Task: estimate the r²SCAN result for W (wolfram) [Im3̄m, No. 229] (constant hydrostatic P = 4 GPa, tension ∥ [111], other σij relaxed, σ and ε referenced to the state under P alone).
Answer: true tensile stress (at 30% tensile strain) 43.3 GPa

Q: What does RPBE give for InP (indium(III) phosphide) [F4̄3m, No. 216] (constant hydrostatic P = 8 GPa, tension ∥ [100], other σij relaxed, σ and ε referenced to the state under P alone) (remark: past the first instability in r2SCAN)?
A: The true tensile stress (at 35% tensile strain) is 18.0 GPa.

Q: What does PBEsol give for Rh (metallic rhodium) [Fm3̄m, No. 225] (constant hydrostatic P = −2 GPa, tension ∥ [111], other σij relaxed, σ and ε referenced to the state under P alone)?
A: The true tensile stress (at 1% tensile strain) is 4.86 GPa, the true tensile stress (at 2.5% tensile strain) is 11.5 GPa, the true tensile stress (at 5% tensile strain) is 20.8 GPa and the true tensile stress (at 7.5% tensile strain) is 28.1 GPa.

Q: What does PBEsol give for CoSi₂ (cobalt disilicide) [Fm3̄m, No. 225] (C1 (fluorite) structure, fully relaxed tensile deformation in the [110] direction)?
A: The true tensile stress (at 13.8% tensile strain) is 27.2 GPa.